Computed values

* NiAs-type niobium(II) sulfide, +3% (10-10) biaxial strain: HISS calculated band gap 0.00 eV
* Y3ZnN in Pmmm: HSE12s calculated band gap 0.00 eV
* hexagonal delafossite CuScO2, under uniaxial strain of -2% in the [0001] direction: DD-r2SCANH calculated band gap 4.08 eV [experiment: unstrained CuScO2 (phase not stated): band gap 3.5 eV]
* HgCs2ClBr3 in Immm: hybrid DFT (HSE06) calculated band gap 2.18 eV
* La2NiP2 in I4/mmm, -1.5% biaxial strain in the (100) plane: MS2 calculated band gap 0.00 eV
* B3 aluminum monophosphide, (111) in-plane biaxial strain of -2.4%, no out-of-plane cell relaxation: hybrid DFT (HSE06) calculated band gap 2.16 eV [experiment: unstrained AlP (F-43m): band gap 2.49 eV]
* ZrCdAg2O4 in I-4: LAK calculated band gap 0.74 eV
* Zn6Se5Te in P3m1: DFT (r2SCAN) calculated band gap 1.00 eV
* TiW3C4 in Amm2: hybrid DFT (HSE06) calculated band gap 0.00 eV
* MgNb2Ti in P4/mmm, on the lattice of MgZr2Ti: HISS+SOC calculated band gap 0.00 eV
* chalcopyrite zinc germanium diarsenide, +3.6% (001) biaxial strain: hybrid DFT (HSE06) calculated band gap 0.56 eV [experiment: unstrained ZnGeAs2 (chalcopyrite, I-42d): band gap 1.15 eV (300 K)]
* AgPt3Ca2 in R-3m: mBEEF calculated band gap 0.00 eV
* ZrPtS2Se2 in P3m1, on the lattice of TiPtS2Se2: QSGW calculated band gap 0.70 eV
* VNbS3Te in P3m1: rVV10 calculated band gap 0.00 eV
* VTa5 in Cmmm, +0.75% (010) biaxial strain: HISS calculated band gap 0.00 eV
* Sc6Ca4O13 in I-43m: hybrid DFT (HSE06) calculated band gap 5.21 eV